Computed values

rhombohedral Pb4CdS3Se2 (R3m), (11-20) facet, 6.2 Å thick film
functional: PBEsol
remark: doubtful: the cell's symmetry or starting geometry may have kept it from a lower structure
computed band gap Eg: 0.49 eV

tetragonal PtCu2 (I41/amd), (001) facet, 11.1 Å thick film
functional: optB88-vdW
work function φ: 5.28 eV